Calculated properties

With HSE06 + spin-orbit coupling, we obtain for free holes in Ag₂In₂TeSe₃ (space group C2) a highest power factor over relaxation time (with a coefficient of at least 100 microvolt per K, 300 K) of 5.6 ×10¹⁰ W/(m K² s).